DFT results

We ran GFN1-xTB (tight binding) on WMo3S8 (space group P-6m2) (+2.25% shear strain between [1-100] and [0001]) (remark: doubtful: it relaxed to a cell whose proportions differ from the given one's by over 8%; without LO-TO splitting) and found that its top zone-centre optical mode is 443 cm⁻¹.